Computed values

AlGa<sub>2</sub>LuO<sub>6</sub> (space group R3, rhombohedral)
functional: GGA-PBE
remark: doubtful: it includes the strain energy of another functional's geometry
E<sub>form</sub>: -2.43 eV atom⁻¹

Mo<sub>3</sub>S<sub>3</sub>Se<sub>5</sub>W (space group Pm, monoclinic)
functional: PET-MAD-S 1.6 (machine-learned potential)
remark: doubtful: it includes the strain energy of another functional's geometry
E<sub>form</sub>: -0.79 eV atom⁻¹

PtNiGe2 (space group P21/m)
functional: GGA-PBE
remark: doubtful: it includes the strain energy of another functional's geometry
E<sub>form</sub>: -0.38 eV atom⁻¹

O<sub>6</sub>PbSrZr<sub>2</sub> (space group P4/mmm, tetragonal)
functional: SevenNet-0 (machine-learned potential)
E<sub>form</sub>: -2.82 eV atom⁻¹

YSc4In2N7 (space group Cm)
functional: MACE-MPA-0+D3(BJ) (machine-learned potential)
E<sub>form</sub>: -1.41 eV atom⁻¹

AsBaMg (space group I4/mmm, tetragonal)
functional: GGA-PBE
E<sub>form</sub>: -0.35 eV atom⁻¹

ordered W<sub>0.75</sub>Mo<sub>0.25</sub>C (space group Imm2, orthorhombic)
functional: GGA-PBEsol
E<sub>form</sub>: -0.24 eV atom⁻¹

ordered Hf<sub>0.5</sub>Ti<sub>0.5</sub> (space group C2, monoclinic)
functional: PW91
remark: doubtful: it includes the strain energy of another functional's geometry
E<sub>form</sub>: 0.03 eV atom⁻¹

ScHO2 (space group Cmc21)
functional: rev-vdW-DF2
E<sub>form</sub>: -2.77 eV atom⁻¹
experimental value: ScHO2 (orthorhombic): formation enthalpy -1093.3 kJ/mol (298 K)

MnPb<sub>4</sub>ReSr<sub>2</sub> (space group I-4m2, tetragonal)
functional: r²SCAN+rVV10
remark: doubtful: it includes the strain energy of another functional's geometry
E<sub>form</sub>: 0.03 eV atom⁻¹

HfZr2TiN4 (space group Cccm)
functional: PET-MAD-S 1.6 (machine-learned potential)
E<sub>form</sub>: -1.94 eV atom⁻¹

C<sub>2</sub>Mn<sub>7</sub>V (space group P4/mmm, tetragonal)
functional: vdW-DF-C09
remark: doubtful: it includes the strain energy of another functional's geometry
E<sub>form</sub>: -0.02 eV atom⁻¹

AlCd<sub>2</sub>Ru (space group Pm, monoclinic)
functional: MACE-MPA-0 (machine-learned potential)
E<sub>form</sub>: 0.03 eV atom⁻¹

Ag<sub>5</sub>Gd<sub>4</sub>Ge<sub>8</sub>Sc<sub>5</sub> (space group Immm, orthorhombic)
functional: PBE+U
E<sub>form</sub>: -0.57 eV atom⁻¹

GaN<sub>3</sub>Sc<sub>2</sub> (space group P3m1, trigonal)
functional: r²SCAN
E<sub>form</sub>: -1.44 eV atom⁻¹

B<sub>2</sub>Li<sub>2</sub>Ni<sub>2</sub>O<sub>7</sub> (space group P-31c, trigonal)
functional: PBE+U
E<sub>form</sub>: -1.88 eV atom⁻¹